formula & system & functional & remark & reacting Al-C distance at the transition state [Å] & reacting Al-Ru distance at the transition state [Å] & reacting C-Ru distance at the transition state [Å] \\
\hline
bare Ru(0001) & reaction AlEt3 → AlEt2* + Et* (AlEt3 = triethylaluminium) at a full inhibitor layer of aniline (bound by aniline → C6H6N* + ½ H2; 1.9 per nm²), less one molecule per cell,, 1.57 nm² cell & r²SCAN+rVV10 & an unconfirmed saddle & 3.67 & 3.18 & 2.18 \\